Relaxed structures from a DFT study of these cases:
- H2 adsorbed on a full inhibitor layer of methanesulfonic acid (bound by MeSO3H → CH3SO3* + ½ H2; 5.9 per nm²) on bare Mo(110)
- the reaction CH3O3S* + H2 → MeSO3H + H* at a full inhibitor layer of methanesulfonic acid (bound by MeSO3H → CH3SO3* + ½ H2; 5.9 per nm²) on bare Mo(110)

They can include metastable forms and reference structures, such as a clean host or a free molecule. Learned potentials proposed many of the starting structures, and made any amorphous part.

A slab (C9H29Mo88O27S9), relaxed in r2SCAN+rVV10 with the first 44 atoms held:
162
Lattice="12.9631 0 0 -6.1003 11.8623 0 0 0 27.5" pbc="T T F"
Mo 6.482 0 6
Mo 9.15 0.539 6
Mo 11.819 1.078 6
Mo 1.525 1.618 6
Mo 4.194 2.157 6
Mo 6.863 2.696 6
Mo 9.532 3.235 6
Mo -0.762 3.774 6
Mo 1.906 4.314 6
Mo 4.575 4.853 6
Mo 7.244 5.392 6
Mo -3.05 5.931 6
Mo -0.381 6.47 6
Mo 2.288 7.01 6
Mo 4.957 7.549 6
Mo 7.625 8.088 6
Mo -2.669 8.627 6
Mo 0 9.166 6
Mo 2.669 9.706 6
Mo 5.338 10.245 6
Mo -4.957 10.784 6
Mo -2.288 11.323 6
Mo 0 0 8.223
Mo 2.669 0.539 8.223
Mo 5.338 1.078 8.223
Mo 8.007 1.618 8.223
Mo 10.676 2.157 8.223
Mo 0.381 2.696 8.223
Mo 3.05 3.235 8.223
Mo 5.719 3.774 8.223
Mo 8.388 4.314 8.223
Mo -1.906 4.853 8.223
Mo 0.763 5.392 8.223
Mo 3.431 5.931 8.223
Mo 6.1 6.47 8.223
Mo 8.769 7.01 8.223
Mo -1.525 7.549 8.223
Mo 1.144 8.088 8.223
Mo 3.813 8.627 8.223
Mo 6.482 9.166 8.223
Mo -3.813 9.706 8.223
Mo -1.144 10.245 8.223
Mo 1.525 10.784 8.223
Mo 4.194 11.323 8.223
Mo 9.152 0.525 10.447
Mo 4.196 2.167 10.442
Mo 9.531 3.236 10.443
Mo 1.922 4.298 10.436
Mo 4.563 4.836 10.44
Mo 7.241 5.394 10.447
Mo -3.033 5.948 10.432
Mo -0.391 6.485 10.44
Mo -2.667 8.614 10.439
Mo 5.338 10.255 10.448
Mo -2.288 11.322 10.445
Mo 11.808 1.063 10.46
Mo 1.532 1.626 10.454
Mo 6.857 2.694 10.459
Mo -0.761 3.769 10.459
Mo 2.286 7.016 10.465
Mo 4.956 7.55 10.452
Mo 7.626 8.092 10.456
Mo -0.007 9.153 10.461
Mo 2.681 9.719 10.457
Mo -4.966 10.788 10.465
Mo 0.384 11.858 10.462
Mo 0.76 5.399 12.535
Mo 2.725 0.592 12.579
Mo 5.349 1.066 12.618
Mo 7.987 1.643 12.603
Mo 10.627 2.113 12.584
Mo 0.383 2.704 12.613
Mo 5.722 3.731 12.634
Mo 8.436 4.368 12.567
Mo -1.862 4.848 12.613
Mo 3.404 5.925 12.613
Mo 6.058 6.416 12.582
Mo 8.764 7.048 12.604
Mo 1.157 8.067 12.633
Mo 3.87 8.684 12.587
Mo 6.494 9.144 12.63
Mo -3.836 9.723 12.596
Mo -1.196 10.183 12.585
Mo 1.511 10.818 12.619
Mo 6.857 11.823 12.636
Mo 3.035 3.262 12.743
Mo -1.541 7.529 12.767
Mo 4.172 11.334 12.783
H 1.005 5.201 14.45
H 0.461 5.795 14.376
O 7.91 1.917 14.745
O 3.293 6.191 14.747
O 8.479 7.203 14.723
O -3.943 9.964 14.717
O 2.691 0.467 14.752
O 5.465 0.805 14.794
O 10.699 2.251 14.751
O 0.1 2.788 14.779
O 2.989 3.276 14.846
O 6.072 3.569 14.816
O 8.394 4.309 14.756
O -1.603 4.583 14.754
O 6.162 6.457 14.832
O 3.87 8.542 14.773
O 6.621 8.843 14.827
O -1.127 10.284 14.773
O 1.193 10.996 14.752
O -5.747 11.66 14.821
O -1.663 7.431 14.858
O 1.518 7.917 14.852
O 4.011 11.376 14.878
S -1.253 3.22 15.205
S 7.467 3.251 15.19
S 2.897 7.538 15.225
S 7.124 7.506 15.212
S -4.359 11.3 15.197
S -0.175 11.321 15.2
S 2.628 3.506 16.283
S -1.979 7.376 16.338
H 4.556 4.864 16.434
S 3.755 11.389 16.362
O 1.671 4.587 16.458
H 5.705 10.113 16.577
O -2.768 6.222 16.705
H 0.055 6.235 16.712
H 0.229 8.007 16.82
O -2.487 8.643 16.828
O 2.87 10.325 16.786
H 6.005 11.847 16.836
O 9.485 0.833 16.863
C 7.553 3.21 16.94
C -4.269 11.192 16.939
O 2.266 2.284 16.964
H 4.822 3.192 16.991
C -1.267 3.269 16.954
C 4.147 4.041 17.015
C 2.984 7.409 16.97
C 7.294 7.513 16.957
C -0.132 11.331 16.952
C -0.393 7.156 17.081
C 5.337 11.02 17.053
H 8.583 2.973 17.195
H -2.022 4.005 17.232
H 2.366 6.557 17.247
H 4.029 7.21 17.203
H 8.118 8.191 17.185
H -3.287 10.78 17.162
H 0.786 11.837 17.25
H 1.689 0.329 17.343
H 11.442 2.273 17.31
H 6.899 2.418 17.296
H -0.273 3.587 17.268
H 7.242 4.181 17.319
H 7.591 6.511 17.255
H -0.118 10.297 17.29
H -5.036 10.494 17.263
H -1.029 11.843 17.298
H 6.354 7.825 17.408
H 2.667 8.355 17.396
H 3.92 4.329 18.041
H 5.196 10.894 18.126
H -0.557 7.099 18.157

A slab (C9H29Mo88O27S9), relaxed in r2SCAN+rVV10 with the first 44 atoms held:
162
Lattice="12.9631 0 0 -6.1003 11.8623 0 0 0 27.5" pbc="T T F"
Mo 6.482 0 6
Mo 9.15 0.539 6
Mo 11.819 1.078 6
Mo 1.525 1.618 6
Mo 4.194 2.157 6
Mo 6.863 2.696 6
Mo 9.532 3.235 6
Mo -0.762 3.774 6
Mo 1.906 4.314 6
Mo 4.575 4.853 6
Mo 7.244 5.392 6
Mo -3.05 5.931 6
Mo -0.381 6.47 6
Mo 2.288 7.01 6
Mo 4.957 7.549 6
Mo 7.625 8.088 6
Mo -2.669 8.627 6
Mo 0 9.166 6
Mo 2.669 9.706 6
Mo 5.338 10.245 6
Mo -4.957 10.784 6
Mo -2.288 11.323 6
Mo 0 0 8.223
Mo 2.669 0.539 8.223
Mo 5.338 1.078 8.223
Mo 8.007 1.618 8.223
Mo 10.676 2.157 8.223
Mo 0.381 2.696 8.223
Mo 3.05 3.235 8.223
Mo 5.719 3.774 8.223
Mo 8.388 4.314 8.223
Mo -1.906 4.853 8.223
Mo 0.763 5.392 8.223
Mo 3.431 5.931 8.223
Mo 6.1 6.47 8.223
Mo 8.769 7.01 8.223
Mo -1.525 7.549 8.223
Mo 1.144 8.088 8.223
Mo 3.813 8.627 8.223
Mo 6.482 9.166 8.223
Mo -3.813 9.706 8.223
Mo -1.144 10.245 8.223
Mo 1.525 10.784 8.223
Mo 4.194 11.323 8.223
Mo 9.154 0.526 10.449
Mo 4.196 2.166 10.444
Mo 9.532 3.235 10.448
Mo 1.921 4.298 10.437
Mo 4.561 4.837 10.431
Mo 7.244 5.391 10.446
Mo -3.033 5.945 10.434
Mo -0.391 6.484 10.441
Mo 4.958 7.552 10.447
Mo -2.668 8.613 10.437
Mo 5.34 10.256 10.447
Mo -2.29 11.324 10.447
Mo 11.81 1.065 10.463
Mo 1.533 1.626 10.461
Mo 6.86 2.692 10.458
Mo -0.759 3.768 10.463
Mo 2.283 7.02 10.461
Mo 7.625 8.091 10.454
Mo -0.008 9.154 10.461
Mo 2.681 9.72 10.455
Mo -4.967 10.788 10.463
Mo 0.383 11.86 10.463
Mo 0.765 5.399 12.54
Mo 2.722 0.598 12.594
Mo 5.343 1.058 12.621
Mo 7.986 1.646 12.611
Mo 10.632 2.11 12.59
Mo 0.394 2.704 12.624
Mo 5.722 3.734 12.616
Mo 8.436 4.364 12.581
Mo -1.859 4.845 12.615
Mo 3.399 5.938 12.6
Mo 6.058 6.416 12.573
Mo 8.764 7.041 12.605
Mo 1.152 8.072 12.636
Mo 3.873 8.69 12.582
Mo 6.496 9.139 12.633
Mo -3.833 9.719 12.583
Mo -1.196 10.182 12.583
Mo 1.511 10.821 12.615
Mo 6.859 11.817 12.633
Mo 3.046 3.268 12.747
Mo -1.539 7.526 12.768
Mo 4.171 11.336 12.784
H 0.479 5.782 14.392
H 1.023 5.188 14.458
O 6.019 3.561 14.747
O 3.287 6.215 14.707
O 8.478 7.176 14.722
O -3.931 9.934 14.702
O 1.197 11 14.738
O 2.654 0.45 14.815
O 5.445 0.785 14.816
O 7.871 1.916 14.751
O 10.715 2.249 14.76
O 0.119 2.792 14.814
O 3.126 3.389 14.84
O 8.345 4.298 14.788
O -1.593 4.583 14.755
O 6.152 6.442 14.788
O 3.878 8.559 14.762
O 6.632 8.823 14.837
O -1.117 10.261 14.775
O -5.769 11.609 14.832
O -1.663 7.429 14.857
O 1.526 7.941 14.854
O 4.008 11.384 14.882
S -1.245 3.223 15.212
S 7.393 3.245 15.188
S 7.117 7.473 15.203
S 2.907 7.552 15.219
S -4.383 11.245 15.2
S -0.17 11.303 15.201
S 2.994 3.822 16.274
S -1.969 7.368 16.338
S 3.743 11.398 16.364
O 1.78 4.594 16.505
H 5.657 10.066 16.582
O -2.756 6.214 16.706
H 0.071 6.228 16.691
H 1.767 1.93 16.775
O 4.209 4.394 16.801
H 0.245 7.997 16.816
O -2.474 8.634 16.836
O 2.833 10.353 16.782
H 5.999 11.791 16.849
O 9.509 0.85 16.87
H 3.524 1.611 16.877
C 7.328 3.194 16.934
C 7.257 7.425 16.95
C -4.333 11.028 16.942
C -1.276 3.292 16.961
C 3.033 7.401 16.955
C -0.091 11.282 16.952
C 2.724 2.303 17.127
H 4.039 7.027 17.139
C -0.377 7.144 17.072
C 5.311 10.979 17.061
H 6.857 0.038 17.244
H 6.563 2.466 17.197
H 10.876 3.97 17.226
H 7.477 6.396 17.221
H 8.118 8.04 17.215
H -5.028 10.224 17.168
H -3.324 10.703 17.185
H 11.504 2.286 17.333
H 8.306 2.884 17.294
H -0.314 3.699 17.274
H 7.023 4.177 17.282
H 2.323 6.634 17.256
H 0.078 10.255 17.261
H -1.038 11.655 17.337
H 6.327 7.775 17.392
H 2.855 8.38 17.389
H 1.476 0.077 17.453
H -0.535 7.077 18.148
H 5.162 10.852 18.133
H 2.697 2.53 18.192

A slab (C9H27Mo88O27S9), relaxed in r2SCAN+rVV10 with the first 44 atoms held:
160
Lattice="12.9631 0 0 -6.1003 11.8623 0 0 0 27.5" pbc="T T F"
Mo 6.482 0 6
Mo 9.15 0.539 6
Mo 11.819 1.078 6
Mo 1.525 1.618 6
Mo 4.194 2.157 6
Mo 6.863 2.696 6
Mo 9.532 3.235 6
Mo -0.762 3.774 6
Mo 1.906 4.314 6
Mo 4.575 4.853 6
Mo 7.244 5.392 6
Mo -3.05 5.931 6
Mo -0.381 6.47 6
Mo 2.288 7.01 6
Mo 4.957 7.549 6
Mo 7.625 8.088 6
Mo -2.669 8.627 6
Mo 0 9.166 6
Mo 2.669 9.706 6
Mo 5.338 10.245 6
Mo -4.957 10.784 6
Mo -2.288 11.323 6
Mo 0 0 8.223
Mo 2.669 0.539 8.223
Mo 5.338 1.078 8.223
Mo 8.007 1.618 8.223
Mo 10.676 2.157 8.223
Mo 0.381 2.696 8.223
Mo 3.05 3.235 8.223
Mo 5.719 3.774 8.223
Mo 8.388 4.314 8.223
Mo -1.906 4.853 8.223
Mo 0.763 5.392 8.223
Mo 3.431 5.931 8.223
Mo 6.1 6.47 8.223
Mo 8.769 7.01 8.223
Mo -1.525 7.549 8.223
Mo 1.144 8.088 8.223
Mo 3.813 8.627 8.223
Mo 6.482 9.166 8.223
Mo -3.813 9.706 8.223
Mo -1.144 10.245 8.223
Mo 1.525 10.784 8.223
Mo 4.194 11.323 8.223
Mo 9.153 0.527 10.45
Mo 1.533 1.624 10.45
Mo 4.194 2.172 10.438
Mo 9.532 3.236 10.445
Mo 4.563 4.836 10.437
Mo 7.242 5.394 10.447
Mo -3.032 5.95 10.43
Mo -2.662 8.61 10.438
Mo 5.337 10.255 10.447
Mo -2.286 11.321 10.444
Mo 6.483 -0.001 10.462
Mo 11.807 1.062 10.462
Mo 6.86 2.695 10.46
Mo -0.771 3.762 10.451
Mo 1.905 4.314 10.46
Mo -0.373 6.47 10.461
Mo 2.293 7.022 10.457
Mo 4.955 7.55 10.453
Mo 7.624 8.092 10.456
Mo -0.007 9.15 10.459
Mo 2.678 9.72 10.461
Mo -4.965 10.784 10.463
Mo 2.728 0.588 12.572
Mo 5.353 1.065 12.615
Mo 7.99 1.647 12.607
Mo 10.623 2.125 12.594
Mo 0.396 2.695 12.593
Mo 5.724 3.733 12.634
Mo 8.439 4.374 12.567
Mo -1.846 4.854 12.597
Mo 0.766 5.392 12.55
Mo 3.4 5.922 12.603
Mo 6.055 6.417 12.579
Mo 8.762 7.049 12.605
Mo 1.145 8.05 12.625
Mo 3.864 8.689 12.589
Mo 6.489 9.146 12.63
Mo -3.84 9.725 12.595
Mo -1.193 10.181 12.582
Mo 1.511 10.819 12.616
Mo 6.853 11.818 12.634
Mo 3.043 3.258 12.738
Mo -1.547 7.536 12.775
Mo 4.175 11.343 12.787
O 2.696 0.472 14.745
O 7.915 1.928 14.749
O -1.399 4.651 14.729
O 3.296 6.175 14.73
O 8.465 7.212 14.722
O -3.945 9.968 14.718
O 5.476 0.803 14.791
O 10.716 2.365 14.751
O 0.149 2.739 14.758
O 3.012 3.259 14.821
O 6.072 3.576 14.817
O 8.395 4.32 14.758
O 6.15 6.461 14.83
O -1.686 7.451 14.845
O 1.47 7.838 14.829
O 3.808 8.543 14.769
O 6.604 8.848 14.826
O -1.127 10.283 14.775
O 1.198 10.984 14.752
O -5.744 11.664 14.822
O 4.028 11.399 14.882
S -1.166 3.263 15.192
S 7.468 3.261 15.192
S 2.86 7.508 15.21
S 7.11 7.512 15.212
S -4.355 11.307 15.195
S -0.169 11.317 15.198
S 2.572 3.561 16.224
O 1.618 4.655 16.289
S -2 7.363 16.325
H 4.516 4.899 16.409
S 3.775 11.418 16.368
H 0.051 6.249 16.639
H 5.724 10.138 16.585
O -2.78 6.195 16.666
H 12.126 0.01 16.843
H 0.192 8.016 16.834
O -2.519 8.616 16.836
O 2.888 10.359 16.798
O 9.514 0.868 16.861
O 2.168 2.372 16.941
C 7.543 3.224 16.942
C -1.199 3.312 16.939
C -4.249 11.216 16.937
H 4.732 3.241 17.027
C 4.07 4.101 16.999
C 2.941 7.408 16.955
C 7.279 7.52 16.956
C -0.123 11.332 16.951
C -0.411 7.141 17.057
C 5.356 11.046 17.059
H 8.569 2.978 17.207
H -1.957 4.051 17.202
H 3.983 7.204 17.197
H 8.1 8.202 17.184
H -3.272 10.785 17.151
H 0.791 11.846 17.245
H 1.735 0.362 17.327
H 11.496 2.316 17.287
H 6.876 2.439 17.293
H -0.209 3.622 17.269
H 7.237 4.198 17.315
H 7.581 6.519 17.255
H 2.309 6.573 17.25
H -0.098 10.3 17.292
H -5.026 10.54 17.283
H -1.023 11.837 17.298
H 6.338 7.827 17.406
H 2.635 8.369 17.356
H 3.813 4.424 18.008
H -0.572 7.034 18.13
H 5.213 10.921 18.132

A slab (C8H25Mo88O24S8), relaxed in r2SCAN+rVV10 with the first 44 atoms held:
153
Lattice="12.9631 0 0 -6.1003 11.8623 0 0 0 27.5" pbc="T T F"
Mo 6.482 0 6
Mo 9.15 0.539 6
Mo 11.819 1.078 6
Mo 1.525 1.618 6
Mo 4.194 2.157 6
Mo 6.863 2.696 6
Mo 9.532 3.235 6
Mo -0.762 3.774 6
Mo 1.906 4.314 6
Mo 4.575 4.853 6
Mo 7.244 5.392 6
Mo -3.05 5.931 6
Mo -0.381 6.47 6
Mo 2.288 7.01 6
Mo 4.957 7.549 6
Mo 7.625 8.088 6
Mo -2.669 8.627 6
Mo 0 9.166 6
Mo 2.669 9.706 6
Mo 5.338 10.245 6
Mo -4.957 10.784 6
Mo -2.288 11.323 6
Mo 0 0 8.223
Mo 2.669 0.539 8.223
Mo 5.338 1.078 8.223
Mo 8.007 1.618 8.223
Mo 10.676 2.157 8.223
Mo 0.381 2.696 8.223
Mo 3.05 3.235 8.223
Mo 5.719 3.774 8.223
Mo 8.388 4.314 8.223
Mo -1.906 4.853 8.223
Mo 0.763 5.392 8.223
Mo 3.431 5.931 8.223
Mo 6.1 6.47 8.223
Mo 8.769 7.01 8.223
Mo -1.525 7.549 8.223
Mo 1.144 8.088 8.223
Mo 3.813 8.627 8.223
Mo 6.482 9.166 8.223
Mo -3.813 9.706 8.223
Mo -1.144 10.245 8.223
Mo 1.525 10.784 8.223
Mo 4.194 11.323 8.223
Mo 9.156 0.527 10.449
Mo 4.194 2.17 10.44
Mo 9.529 3.233 10.449
Mo -0.778 3.757 10.448
Mo 4.556 4.84 10.442
Mo 9.906 5.926 10.414
Mo -2.675 8.617 10.425
Mo 0.015 9.169 10.447
Mo -2.284 11.323 10.447
Mo 6.486 0.001 10.464
Mo 11.81 1.061 10.466
Mo 1.533 1.626 10.454
Mo 6.855 2.695 10.461
Mo 1.909 4.306 10.455
Mo 7.237 5.393 10.459
Mo -0.384 6.466 10.45
Mo 2.292 7.029 10.472
Mo 4.957 7.55 10.463
Mo 7.626 8.089 10.464
Mo 2.69 9.722 10.461
Mo 5.345 10.252 10.452
Mo -4.963 10.784 10.472
Mo 0.739 5.379 12.542
Mo -1.556 7.525 12.541
Mo 2.734 0.591 12.577
Mo 5.352 1.062 12.622
Mo 7.987 1.648 12.612
Mo 10.622 2.118 12.598
Mo 0.373 2.723 12.609
Mo 5.705 3.731 12.638
Mo 8.431 4.367 12.577
Mo -1.895 4.837 12.622
Mo 3.385 5.932 12.63
Mo 6.067 6.417 12.583
Mo 8.797 7.04 12.642
Mo 3.878 8.688 12.603
Mo 6.507 9.141 12.64
Mo -3.809 9.706 12.606
Mo -1.175 10.186 12.595
Mo 1.514 10.813 12.61
Mo 6.865 11.814 12.637
Mo 3.03 3.275 12.737
Mo 1.148 8.074 12.661
Mo 4.183 11.337 12.79
H -0.073 6.862 13.571
O 1.226 10.988 14.744
O 2.713 0.483 14.758
O 5.477 0.774 14.819
O 7.896 1.913 14.757
O 10.705 2.324 14.772
O 0.111 2.823 14.761
O 2.941 3.294 14.83
O 6.043 3.559 14.822
O 8.368 4.305 14.806
O -1.556 4.66 14.801
O 3.271 6.219 14.755
O 6.178 6.446 14.838
O 8.516 7.182 14.82
O 3.894 8.55 14.8
O 6.655 8.836 14.845
O -3.901 9.967 14.771
O -1.092 10.246 14.826
O -5.722 11.656 14.839
O 1.528 7.985 14.911
O 4.038 11.411 14.897
S 7.433 3.238 15.204
S -1.224 3.275 15.209
S 7.133 7.494 15.229
S -4.331 11.315 15.205
S -0.135 11.298 15.214
S 2.894 7.567 15.254
S 2.509 3.594 16.235
O 1.575 4.7 16.323
H 4.478 4.892 16.413
S 3.796 11.43 16.38
H 5.733 10.129 16.583
O 2.904 10.379 16.819
H 6.055 11.858 16.844
O 9.551 0.881 16.885
O 2.095 2.401 16.945
H 4.67 3.227 17.018
C 7.466 3.158 16.957
C -1.189 3.281 16.957
C 4.024 4.1 17.004
C 2.958 7.427 16.998
C 7.195 7.501 16.99
C -4.234 11.261 16.956
C -0.027 11.31 16.965
C 5.378 11.039 17.063
H 6.948 0.042 17.228
H 8.465 2.835 17.242
H -0.358 3.926 17.242
H -3.233 10.907 17.194
H 1.708 0.41 17.326
H -1.035 2.26 17.293
H 6.742 2.408 17.266
H 10.814 3.659 17.299
H 7.47 6.501 17.316
H 2.244 6.647 17.257
H 3.969 7.118 17.26
H 7.963 8.213 17.286
H 0.132 10.284 17.288
H -4.984 10.562 17.316
H 7.198 4.135 17.352
H 6.22 7.793 17.374
H 2.723 8.403 17.411
H -0.951 11.73 17.358
H 3.783 4.422 18.016
H 5.239 10.913 18.137

A slab (C8H25Mo88O24S8), relaxed in r2SCAN+rVV10 with the first 44 atoms held:
153
Lattice="12.9631 0 0 -6.1003 11.8623 0 0 0 27.5" pbc="T T F"
Mo 6.482 0 6
Mo 9.15 0.539 6
Mo 11.819 1.078 6
Mo 1.525 1.618 6
Mo 4.194 2.157 6
Mo 6.863 2.696 6
Mo 9.532 3.235 6
Mo -0.762 3.774 6
Mo 1.906 4.314 6
Mo 4.575 4.853 6
Mo 7.244 5.392 6
Mo -3.05 5.931 6
Mo -0.381 6.47 6
Mo 2.288 7.01 6
Mo 4.956 7.549 6
Mo 7.625 8.088 6
Mo -2.669 8.627 6
Mo 0 9.166 6
Mo 2.669 9.706 6
Mo 5.338 10.245 6
Mo -4.956 10.784 6
Mo -2.288 11.323 6
Mo 0 0 8.223
Mo 2.669 0.539 8.223
Mo 5.338 1.078 8.223
Mo 8.007 1.618 8.223
Mo 10.676 2.157 8.223
Mo 0.381 2.696 8.223
Mo 3.05 3.235 8.223
Mo 5.719 3.774 8.223
Mo 8.388 4.314 8.223
Mo -1.906 4.853 8.223
Mo 0.763 5.392 8.223
Mo 3.431 5.931 8.223
Mo 6.1 6.47 8.223
Mo 8.769 7.01 8.223
Mo -1.525 7.549 8.223
Mo 1.144 8.088 8.223
Mo 3.813 8.627 8.223
Mo 6.482 9.166 8.223
Mo -3.813 9.706 8.223
Mo -1.144 10.245 8.223
Mo 1.525 10.784 8.223
Mo 4.194 11.323 8.223
Mo 9.156 0.53 10.449
Mo 4.192 2.173 10.441
Mo -0.776 3.758 10.449
Mo 4.561 4.841 10.443
Mo 9.9 5.921 10.396
Mo -2.663 8.606 10.44
Mo 0.013 9.179 10.442
Mo 6.487 0.004 10.469
Mo 11.812 1.059 10.464
Mo 1.534 1.625 10.453
Mo 6.859 2.699 10.462
Mo 9.534 3.235 10.451
Mo 1.905 4.317 10.463
Mo 7.239 5.396 10.454
Mo -0.381 6.466 10.454
Mo 2.299 7.031 10.455
Mo 4.958 7.553 10.458
Mo 7.625 8.09 10.464
Mo 2.685 9.723 10.476
Mo 5.341 10.254 10.454
Mo -4.959 10.782 10.472
Mo -2.28 11.325 10.45
Mo 0.748 5.395 12.536
Mo -1.561 7.494 12.518
Mo 2.735 0.588 12.576
Mo 5.359 1.071 12.618
Mo 7.994 1.657 12.614
Mo 10.63 2.124 12.599
Mo 0.382 2.71 12.604
Mo 5.715 3.739 12.638
Mo 8.447 4.385 12.571
Mo -1.866 4.87 12.63
Mo 3.39 5.933 12.61
Mo 6.07 6.423 12.583
Mo 8.787 7.041 12.643
Mo 3.864 8.688 12.611
Mo 6.491 9.141 12.64
Mo -3.821 9.711 12.611
Mo -1.192 10.215 12.627
Mo 1.529 10.847 12.62
Mo 6.866 11.815 12.638
Mo 3.034 3.268 12.742
Mo 1.171 8.053 12.663
Mo 4.187 11.349 12.795
H -0.454 8.612 13.53
O 2.712 0.483 14.758
O 5.501 0.857 14.813
O 7.92 1.941 14.758
O 10.715 2.351 14.772
O 0.13 2.816 14.764
O 2.965 3.276 14.833
O 6.068 3.59 14.82
O 8.394 4.332 14.798
O -1.509 4.675 14.8
O 3.312 6.166 14.753
O 6.172 6.451 14.836
O 8.504 7.205 14.819
O 3.808 8.533 14.805
O 6.627 8.844 14.849
O -3.919 9.969 14.77
O 1.197 11.004 14.761
O -5.726 11.667 14.843
O 1.471 7.814 14.864
O -1.151 10.361 14.894
O 4.04 11.408 14.905
S -1.199 3.284 15.21
S 7.459 3.268 15.201
S 2.862 7.491 15.24
S 7.119 7.506 15.229
S -4.336 11.32 15.207
S -0.147 11.377 15.239
S 2.532 3.577 16.237
O 1.594 4.681 16.322
H 4.497 4.882 16.422
S 3.792 11.427 16.386
H 5.732 10.133 16.601
O 2.903 10.374 16.826
H 12.151 0.001 16.85
O 9.541 0.879 16.886
O 2.119 2.385 16.95
H 4.693 3.215 17.02
C 7.498 3.198 16.954
C -1.173 3.291 16.958
C 4.045 4.086 17.009
C 2.896 7.397 16.987
C 7.18 7.509 16.99
C -4.232 11.26 16.957
C -0.009 11.436 16.987
C 5.374 11.045 17.075
H 6.988 0.147 17.222
H 8.496 2.87 17.236
H -0.326 3.91 17.249
H -3.227 10.908 17.186
H 1.709 0.405 17.333
H -1.055 2.264 17.295
H 6.769 2.457 17.273
H 10.839 3.698 17.292
H 7.24 4.18 17.343
H 7.468 6.511 17.313
H 2.195 6.61 17.26
H 3.909 7.125 17.276
H 7.938 8.23 17.289
H 0.123 10.415 17.339
H -4.978 10.556 17.317
H 5.185 0.031 17.381
H 6.201 7.786 17.374
H 2.633 8.382 17.362
H 3.801 4.402 18.023
H 5.234 10.925 18.149
